Simulation summary

[DD-r²SCAN] zinc-blende Si₀.₅Ge₀.₅ (space group F4̄3m, cubic), mercury-for-silicon substitution, atomically ordered alloy, net magnetization 2 μB/cell (q = 0), 1 μB/cell (q = -1) (remark: the spin is unsure; from an extrapolated curve; such barriers missed their lab check, and real ones can be far lower): classical barrier to electron trapping by the defect in charge state 0, from configuration-coordinate curves = 1.79 eV, hole capture barrier Eb (classical, CCD, initial charge state q = -1) = 0.49 eV
[HSE] HfSiO4 (space group I41/amd), vacancy of Hf next to interstitial H, charge 0, spin 1/2, about C1 symmetry, nucleus: Hf with 8 O at 1.99 to 2.40 Å, 2.4 Å from the atom with the most spin (remark: this charge is never the stable one; the isotropic part lacks core polarization): ¹⁷⁷Hf isotropic hyperfine parameter a_iso = -10.4 MHz, ¹⁷⁷Hf anisotropic hyperfine parameter b (A∥ = a + 2b) = -0.44 MHz
[transition-state theory on HSE06-D3(BJ)//r²SCAN+rVV10] amorphous HfO2 with 6.7 OH per nm², reaction O-[C6H11]* + HfCl4 → O-HfCl3* + [C6H11]Cl at a full inhibitor layer of 3-hexyne (bound by hexyne + H* → C6H11*; 2.5 per nm²), 1.19 nm² cell, gas at 10 Pa (remark: not checked against measurements; from a constrained structure, not a true saddle; one patch of a glass that a learned potential made; the separated products may be too high; with estimated vibrations): log10(net TOF / s⁻¹) at 150 °C, without competing reactions = -15.1, log10(net TOF / s⁻¹) at 250 °C, without competing reactions = -9.7, log10(net TOF / s⁻¹) at 350 °C, without competing reactions = -6.8
[ωB97M-V//ωB97X-D3(BJ)] PtCl₂(CO)₂⁺ → PtCl(CO)₂⁺ + Cl (gas phase) (remark: not checked against measurements): dissociation energy D_0 = 2.04 eV
[PBE0-D3(BJ)] gaseous InMe3(NH3): In-C bond length (central atom to ligand) = 2.178 Å, In-N bond length (central atom to ligand) = 2.433 Å, IAO partial charge of the central In atom = 0.93 e, q(In) of the central atom from Bader analysis = 1.29 e
[r²SCAN+rVV10] SiO₂ (amorphous, OH surface density 4.1/nm²), etch step (*O)2SiF2 + PF5(g) → (*O)SiF3 + *OPF4 (PF5 breaking the Si-O back bond; once the site has reacted with 1 HF), cleavage of the 1.59 Å bond of the Si initially coordinated by F at 1.57 and 1.58 Å and O at 1.59 and 1.61 Å, cell area 1.45 nm² (remark: not checked against measurements; one patch of a glass that a learned potential made; one site of one small amorphous model; the surface is metastable, as it has a lower form): E_ads = E(surface + reactant) − E(surface) − E(reactant) = -0.56 eV, ΔE (separated reactants → product) = -0.63 eV
[r²SCAN+rVV10] HfF4(100), top Hf atom (originally bonded to 6 F) carrying 3 CH3COO (the surface has 3 F fewer), 1.52 nm² cell: q_Bader(Hf) = 2.93 e, overall QTAIM (Bader) charge of the ligands = -1.93 e, outward atomic displacement of Hf = 0.07 Å, shortest Hf–surface bond length = 2.07 Å, number of bonds still linking the Hf atom to the surface = 5
[r²SCAN+rVV10] Cu(100) at a terrace loading of 1.0 Br/nm², etch step *CuBr + *Br → CuBr2(g) (the Cu is an adatom, and takes Br from the terrace), 1.01 nm^2 surface supercell (remark: not checked against measurements): reaction energy to the adsorbed products, before desorption = 0.09 eV
[HISS] InGaZnO4 (space group P2/m), Sn on In's site next to a vacancy of O, with its cations ordered, on the In site with 6 O neighbours at a mean 2.19 Å and the O site with 1 Ga + 3 In neighbours at a mean 2.15 Å, net spin 0 μB at charge +3 and 1 μB at charge +2, in a metastable form at charge +2 (remark: one charge is never the lowest (negative U); the pair isn't bound at some charges; such values missed their lab check): vertical photoionization energy for electron emission from charge state +2 = 2.24 eV, classical (Franck-Condon) emission energy for radiative hole capture at charge +2 = 1.81 eV
[HSE] interstitial O in a stack of orthorhombic Hf0.5Zr0.5O2 between W(001) electrodes with 6.0 more O per nm², in the electrode's outer plane at interface 2, 7.5×10¹³ per cm² (remark: one site in one model; includes a wider rearrangement of the stack; not checked against measurements): defect formation energy at the electrode Fermi level, referenced to O₂ molecules = -3.05 eV
[PBE0-D3(BJ)] gas-phase reaction SiH3OCH(CH3)2 → SiH2OCH(CH3)2 + H (remark: not checked against measurements): ΔHr(T = 298 K) = 364.3 kJ/mol, molar reaction entropy at 298 K, 1 bar = 116 J/(mol K)
[r²SCAN] amorphous In-Ga-Zn-O (In:Ga:Zn = 3:1:2), O atom (bonded to 3 In and 1 Zn; 3.46 Å from the defect) at an O vacancy holding one H (charge +1; as H on metal; the missing O was bonded to 4 In; nearest metals In at 2.0 Å, In at 2.3 Å, In at 2.4 Å, In at 2.4 Å and In at 3.4 Å) (remark: such values missed their lab check; a learned potential made the glass; the structure isn't a minimum in HSE06; includes a lasting rearrangement of the glass): nuclear quadrupole coupling constant C_Q of ¹⁷O = -1.26 MHz, asymmetry parameter of the nuclear quadrupole interaction = 0.79